Calculated properties

r2SCAN meta-GGA gives SiAs$_{3}$ (R$\bar{3}$m) a magnetization M of 0.00 Bohr magnetons per atom.